We ran PBEsol+D3(BJ) on SnHgS (space group No. 156) (remark: doubtful: it includes the strain energy of another functional's geometry) and found that its E_f is -0.30 eV atom⁻¹.